At the r²SCAN+rVV10 level, the reaction O-Ti(OEt)3* + H2O → O-Ti(OH)(OEt)2* + EtOH (co-reactant's ligand exchange; following O-H* + Ti(OEt)4 → O-Ti(OEt)3* + EtOH; the grafted Ti is bonded to one O and one OH of the surface) on hydroxylated anatase TiO2(001), with 4.7 terminal OH per nm² (1.28 nm² cell) shows a QTAIM (Bader) charge of the reacting Ti atom at the transition state of 2.32 e and a QTAIM (Bader) charge of the reacting H atom at the transition state of 0.62 e.